{"compound": "amorphous In-Ga-Zn-O (In:Ga:Zn = 10:1:1)", "system": "In atom (neighbours O at 2.06, 2.12, 2.17, 2.20, 2.35 and 2.43 Å; nearest metal In at 3.25 Å; 5.93 Å from the defect) at an O vacancy holding one H (charge 0; as H on metal; the missing O was bonded to 4 In; nearest metals In at 1.9 Å, In at 2.3 Å, Zn at 2.6 Å, In at 2.8 Å and In at 2.9 Å)", "method": "LAK on r2SCAN geometries", "remark": "a learned potential made the glass; it may ionize in a larger cell; this form is never the stable one in HSE06", "s-orbital spin population in the atom's PAW sphere [electrons]": 0.003, "p-projected spin density integrated over the atomic PAW sphere [electrons]": 0.002, "d spin density integrated over the atom's PAW sphere [electrons]": 0.001}
{"compound": "gas-phase reaction SiHMe3 + NH3 → SiHMe2(NH2) + CH4", "method": "r2SCAN-D4//PBE0-D3(BJ)", "remark": "not checked against measurements; the barrier from the reactants' complex may be much higher", "enthalpy of activation at 298 K (one step, relative to separated reactants) [kJ/mol]": 196.0}
{"compound": "gas-phase electron-impact dissociative ionization e + TiF2Cl → TiF2⁺ + Cl + 2e", "method": "r2SCAN-D4//ωB97X-D3(BJ)", "remark": "not checked against measurements", "minimum energy thermochemically required for the reaction at 0 K [eV]": 12.79}
{"compound": "surface reaction CH3CH2CH2CH2_ads → CH3CH2CHCH2_ads + H_ads on single-crystal Mo(110)", "method": "harmonic transition-state theory on optB88-vdW//rev-vdW-DF2", "remark": "the same calculation in rev-vdW-DF2 missed its lab check on barriers", "log10 k_f(200 °C) in s⁻¹": 11.2, "log10 k_f(300 °C) in s⁻¹": 11.5, "log10 k_f(400 °C) in s⁻¹": 11.8, "log10 k_b (s⁻¹ per site, unit coverages) at 300 °C": 6.4}
{"compound": "Rh2Si", "space_group": "Pnma, no. 62", "system": "native Si interstitial", "method": "PBEsol + transition-state theory with r2SCAN vibrations", "remark": "the same calculation in r2SCAN missed its lab check on diffusion in compounds", "log10(D_defect,c / cm² s⁻¹) at 300 °C": -10.5}
{"compound": "crystalline Si3Ge (P-4m2) with 2.5×10²⁰ cm⁻³ of As impurities at 0.694% Si-site occupancy", "system": "ordered alloy, periodic array of neutral dopants, site beside 2 Si and 2 Ge, at the undoped r2SCAN lattice, site symmetry mm2, no spin-orbit coupling", "method": "LAK on r2SCAN geometries", "remark": "not checked against measurements; another form is close in energy, and other methods may prefer it", "dopant-induced VB edge shift (host-core reference) [eV]": -0.014, "unfolded spectral weight of the valence band maximum [%]": 99, "As contribution to the valence band maximum [%]": 0.3, "ΔE_C on doping (host-core aligned) [eV]": -0.023, "fraction of spectral weight preserved at the conduction band edge [%]": 100, "As character at the bottom of the conduction band [%]": 0.9}
{"compound": "unsupported (100) nanosheet comprising 7 cationic layers of antipolar Pbca-Hf0.5Zr0.5O2", "system": "indices in the a, b, c = 10.0, 5.2, 5.1 Å setting, Hf/Zr alternating plane by plane, adsorbate-free", "method": "r2SCAN+rVV10", "remark": "not checked against measurements", "average nearest-neighbour bond length in cation plane 1 starting from the higher-vacuum-level face [Å]": 2.068, "average nearest-neighbour bond length in cation plane 2 starting from the higher-vacuum-level face [Å]": 2.143, "average nearest-neighbour bond length in cation plane 3 starting from the higher-vacuum-level face [Å]": 2.117, "average nearest-neighbour bond length in cation plane 4 starting from the higher-vacuum-level face [Å]": 2.139, "average nearest-neighbour bond length in cation plane 5 starting from the higher-vacuum-level face [Å]": 2.144, "average nearest-neighbour bond length in cation plane 6 starting from the higher-vacuum-level face [Å]": 2.137}
{"compound": "In-Ta co-doped m-HfO2 (P21/c), 3.12 cat% In and 3.12 cat% Ta", "system": "zero external stress, random alloy modelled by one Hf30InTaO64 SQS", "method": "GGA-PBEsol", "remark": "not checked against measurements", "smallest pseudocubic lattice constant [Å]": 5.097, "second-longest pseudocubic lattice parameter [Å]": 5.174, "longest cell edge in the pseudocubic setting [Å]": 5.273}
{"compound": "CH3F(ads) on Co(0001)", "method": "rev-vdW-DF2", "ΔZPE of adsorption [eV]": 0.02, "net charge of the adsorbed species by Bader analysis [e]": -0.04, "ΔΦ upon adsorption (1 adsorbate per 0.85 nm²) [eV]": -0.68, "highest harmonic vibrational frequency of the adsorbate [cm⁻¹]": 3048}
{"compound": "amorphous HfO2 with 6.7×10¹⁴ OH/cm²", "system": "reaction [C2H5O]* + Hf(NMe2)4 → NMe2* + [C2H5O]Hf(NMe2)3 (Hf(NMe2)4 = tetrakis(dimethylamido)hafnium) at a full inhibitor layer of ethanol (bound by EtOH + OH* → C2H5O* + H2O; 5.9 per nm²), less one molecule per cell,, supercell area 1.19 nm², p_gas = 10 Pa", "method": "transition-state theory on HSE06-D3(BJ)//r2SCAN+rVV10", "remark": "not checked against measurements; a higher saddle may lie on the way; an unconfirmed saddle; one patch of a glass that a learned potential made; with estimated vibrations", "log10 of net reaction events per site per second at 150 °C, disregarding competing reactions": -25.1, "log10 of net reaction events per site per second at 250 °C, disregarding competing reactions": -21.8, "log10 of net reaction events per site per second at 350 °C, disregarding competing reactions": -19.5}
{"compound": "amorphous SiO2 with 4.1×10¹⁴ OH/cm²", "system": "Mo(CO)6 adsorbed on a full inhibitor layer of acetic acid (bound by AcOH + OH* → C2H3O2* + H2O; 3.4 per nm²), less one molecule per cell,, A = 1.45 nm² per cell", "method": "transition-state theory on optB88-vdW//r2SCAN+rVV10", "remark": "not checked against measurements; one patch of a glass that a learned potential made; the slab has a lower form; with estimated vibrations", "Arrhenius activation energy of molecular desorption at 250 °C [eV]": 0.67, "log10 of the first-order rate constant for molecular desorption in s⁻¹ at 150 °C": 8.5, "log10 of the first-order rate constant for molecular desorption in s⁻¹ at 250 °C": 10.0, "log10 of the first-order rate constant for molecular desorption in s⁻¹ at 350 °C": 11.0}
{"compound": "t-phase ZrO2 (space group P42/nmc) with 6.25 cation% La and 6.25 cation% Nb", "system": "in-plane lattice fixed to the polar phase's (001) plane at 0% biaxial strain, most stable orientation of this phase, one Zr28La2Nb2O64 special quasirandom structure", "method": "r2SCAN+rVV10", "remark": "not checked against measurements", "tr(ε_∞)/3": 5.10}
{"compound": "beta-Ga2O3", "system": "Ga-N pair (Ga_i–N_O), charge 0, on the O site with 3 Ga at 1.84 to 1.94 Å, atom: N with 4 Ga at 1.88 to 1.98 Å, part of the defect", "method": "r2SCAN meta-GGA", "QTAIM atomic charge of N in the ground state [e]": -1.61}
{"compound": "tetragonal (P42/nmc) HfO2 with Cr on 6.25% of the cation sites and compensating vacancies on 1.56% of the O sites", "system": "stress-free, one quasi-random Hf30Cr2O63 cell", "method": "GGA-PBEsol", "remark": "the same calculation in r2SCAN+rVV10 missed its lab check; the tetragonal cell is distorted, and is tetragonal only on average; functionals disagree widely", "mean static relative permittivity at constant strain": 44.6, "smallest principal component of the clamped static dielectric tensor": 18.7, "middle eigenvalue of the static dielectric tensor at fixed strain": 41.9, "largest principal static ε_r at constant strain": 73.3}
{"compound": "bare W(110)", "system": "reaction SiH3(NiPr2) → SiH2(NiPr2)* + H* (SiH3(NiPr2) = (diisopropylamino)silane) at a full inhibitor layer of aniline (bound by aniline → C6H6N* + ½ H2; 2.0 per nm²), 1.48 nm² cell, gas at 10 Pa", "method": "transition-state theory on rev-vdW-DF2//r2SCAN+rVV10", "remark": "not checked against measurements; with estimated vibrations", "base-10 logarithm of the unimolecular rate constant from the adsorbed state in s⁻¹ at 250 °C": 12.7}
{"compound": "YCuIn", "space_group": "P-62m", "system": "r2SCAN structure", "method": "PBEsol + Boltzmann transport with a constant mean free path", "remark": "the same calculation in r2SCAN missed its lab check; so anisotropic that a polycrystal's value can lie far from the mean", "Hall carrier density at 295 K from the absolute value of the average Hall coefficient [×10²² cm⁻³]": 1.00, "Hall mobility at 295 K divided by the mean free path in nm [cm² V⁻¹ s⁻¹]": 3.21}
{"compound": "the gas-phase reaction Ti(NMe2)4(OMe2) → Ti(NMe2)4 + Me2O", "method": "PBE0-D3(BJ)", "remark": "a ligand is only loosely held", "d(Ti-O) to the leaving ligand in the reactant [Å]": 4.609, "overall Wiberg-Mayer bond order between the leaving ligand and the rest of the complex": 0.00, "net Bader charge on the leaving group in the reactant [e]": -0.01, "bond snapping energy (electronic, unrelaxed fragments) [kJ/mol]": 22}
{"compound": "RuSi", "space_group": "Pm-3m, no. 221", "system": "free-standing (110) slab, 0.21 nm thick,, 1-atom-thick layer", "method": "PBEsol on rescaled r2SCAN geometries", "N(E_F) [states/(eV atom)]": 1.14}
{"compound": "an antiparallel bilayer of ZrSe2 on GaSe sliding from AbbA BaC to AbbA CbA stacking", "system": "sites lettered from the bottom, anions in capitals, strained to a common lattice", "method": "r2SCAN+rVV10", "remark": "not checked against measurements; the shear stress is rough", "peak interlayer shear stress (out of AbbA CbA stacking) [MPa]": 380}
{"compound": "AlRh", "space_group": "Pm-3m, no. 221", "system": "F interstitial defect, ground-state configuration, F adjacent to 2 Al", "method": "r2SCAN meta-GGA", "shortest F-Al interatomic distance [Å]": 1.77, "separation of the fluorine atom from the closest ideal F-neighboring aluminum lattice site [Å]": 1.49}
{"compound": "α-AlF3(01-12) with a single AlF3 ad-unit", "system": "ligand transfer F* + SiBr4 → Br* + SiFBr3, which hands Br to the added Al atom (originally bonded to 5 F), surface area of 1.92 nm² per cell", "method": "r2SCAN+rVV10", "remark": "not checked against measurements", "adsorption energy E_ads prior to reaction, with negative values for exothermic adsorption [eV]": -0.72, "energy of the adsorbed products relative to the separated reactants, before desorption [eV]": -0.45, "energy change of reaction at infinite separation of reactants and products, using the lowest-energy form of the surface found [eV]": -0.19}
{"compound": "gas-phase reaction IrBr2 → IrBr + Br", "method": "ωB97M-V//PBE0-D3(BJ)", "remark": "not checked against measurements; spin-orbit coupling is treated only roughly", "bond dissociation enthalpy, ΔH_298 [kJ/mol]": 324.8, "free energy change ΔG for the reaction at 298 K, 1 bar [kJ/mol]": 285, "free energy change ΔG for the reaction at 500 K, 1 bar [kJ/mol]": 257, "free energy change ΔG for the reaction at 700 K, 1 bar [kJ/mol]": 228}
{"compound": "Si2* -> 2 Si* on Al-terminated Al3Ti(110)", "method": "r2SCAN+rVV10//rev-vdW-DF2", "remark": "not checked against measurements", "ΔE of reaction with adsorbates at infinite separation [eV]": -0.22}
{"compound": "Si(001)–Si2N2O interface", "system": "N atom (bonded to 2 Si at 1.63 to 1.64 Å with an angle of 153°; 0.0 Å from the defect's centre; 4.5 Å into the amorphous Si2N2O from the interface) at an N dangling bond (backed by two Si) (charge -1; 4.5 Å into the amorphous Si2N2O from the interface) in a stack", "method": "HSE06 ΔSCF", "remark": "atoms' shifts narrowly missed their lab check; one small model of the interface", "N 1s CLS vs. the same atom with the defect absent [eV]": -3.31}
{"compound": "fluorinated wurtzite ZnO(0001) surface with 5.6 bridging F atoms per nm², following uptake of 3.7 HF molecules per nm²", "system": "surface area of 1.08 nm² per cell", "method": "r2SCAN+rVV10", "remark": "a rebuilt layer, which a real surface needn't reach; from a provisional projection; the polar slab has an unscreened field", "ICOHP before modification, averaged over the intact back bonds to the F and O neighbors of surface Zn that goes on to bind 1 added F [eV]": -1.84, "average ICOHP of intact back bonds to F and O after modification, for surface Zn bonded to 1 added F [eV]": -1.84}
{"compound": "amorphous In-Ga-Zn-O (In:Ga:Zn = 5:1:6)", "system": "O atom (bonded to 1 In and 3 Zn; 3.51 Å from the defect) at an O vacancy holding one H (charge -1; as H on metal; the missing O was bonded to 1 In, 1 Ga and 2 Zn; nearest metals Zn at 1.9 Å, Ga at 1.9 Å, In at 2.2 Å, Zn at 2.3 Å and Zn at 3.4 Å)", "method": "LAK on r2SCAN geometries", "remark": "such values missed their lab check; a learned potential made the glass; it may ionize in a larger cell; metals trap two of the electrons, and in HSE06 such forms are almost never as stable as charge +1", "¹⁷O quadrupole coupling constant (C_Q) [MHz]": -0.83}
{"compound": "gas-phase reaction Si(OCH3)3(CH2CH2CH3) + cyclo[OSiH2OSiH2] → Si(OCH3)2(CH2CH2CH3)(OSiH2OSiH2OCH3)", "system": "second reactant: a molecular model of a siloxane ring of two Si; surface modeled: silica", "method": "transition-state theory with Eckart tunneling on ωB97M-V//ωB97X-D3(BJ)", "remark": "not checked against measurements; overstated, as the saddle lies below the reactants", "log10 of the fraction of collisions leading to reaction at 100 °C (high-pressure limit)": -6.6, "log10 of the fraction of collisions leading to reaction at 200 °C (high-pressure limit)": -6.6, "log10 of the fraction of collisions leading to reaction at 300 °C (high-pressure limit)": -6.7, "log10 of the fraction of collisions leading to reaction at 400 °C (high-pressure limit)": -6.7}
{"compound": "gas-phase ion-pair formation e⁻ + SnMeF2 → SnF2⁻ + CH3⁺ + e⁻", "method": "PBE0-D3(BJ)//ωB97X-D3(BJ)", "remark": "not checked against measurements", "minimum energy thermochemically required for the reaction at 0 K [eV]": 9.68}
{"compound": "LiTaO3", "space_group": "R3c", "system": "LiNbO3-type structure, in tension along [10-11], other stresses relaxed", "method": "r2SCAN meta-GGA", "remark": "past the first instability in r2SCAN", "stiffness of the softest long-wavelength acoustic mode at a tensile strain of 15% [GPa]": -11.7, "stiffness of the softest long-wavelength acoustic mode at a tensile strain of 17.5% [GPa]": -22.3}
{"compound": "W ad-cluster of 2 atoms on a freestanding MoS2 sheet one layer thick, lacking one in 16 of its top S atoms", "system": "lowest-energy isomer identified, without surface reaction", "method": "HSE06+D3(BJ)//r2SCAN+rVV10", "remark": "the same calculation in r2SCAN+rVV10 missed its lab check; each separated part has a vacancy of its own; rests on an intact structure that is metastable against reacting with the surface; the program warned about an electronic state; the flat form isn't level", "cluster binding energy per atom vs. separated adatoms on the surface (positive = bound) [eV]": -0.05, "dissociation energy for loss of one atom as an isolated adatom [eV]": -0.11}
{"compound": "In substituting for Ta in amorphous Ta36Si14N50", "system": "averaged over the different sites", "method": "r2SCAN meta-GGA", "remark": "not checked against measurements; a learned potential made the glass; other atoms move most in some hops; some hops differ from the host atom's; only 1 site gave a value; sites were chosen for an easy hop of the host's atom", "Q − Q_self for the vacancy hop, with Ta as the self-diffusing atom (barrier difference less binding) [eV]": -1.27}
{"compound": "SiH2Cl2* dissociation to SiHCl2* and H* on the Co/Si-terminated CoSi(100) surface at a preadsorbed Cl coverage of 8.5 nm⁻²", "system": "in-plane cell area 1.17 nm²", "method": "optB88-vdW//rev-vdW-DF2", "remark": "the same calculation in rev-vdW-DF2 missed its lab check on clean surfaces' barriers; the surface itself rearranges; getting through the layer probably has a higher barrier; it binds differently on the clean surface; the top lies below the separated reactants or products", "E_TS(covered) − E_TS(clean), both relative to the gas phase [eV]": 1.97}